DFT results

We ran r2SCAN ΔSCF on r2SCAN+rVV10 geometries on a surface Zn atom (bonded to 4 O; 1.3 Å below the adsorbate-free surface's top heavy atom; one of 3 alike) beside reacted AlMe3 (split into C2H6Al (on O) and CH3 (on Zn)) on hydroxylated wurtzite ZnO(0001) (5.6 bridging OH/nm²) (coverage 0.92 per nm²) (remark: its lab check passed, but had no case like this; the slab has an unscreened polarization field; the slab's own field lowers the top's lines by roughly 0.2 eV against the substrate's; its calibration, in a metal, may not carry over; other products may be lower) and found that its Zn 2p3/2 core-level binding energy (CLBE, from the surface's pre-adsorption vacuum level, aligned to one measured peak) is 1024.39 eV.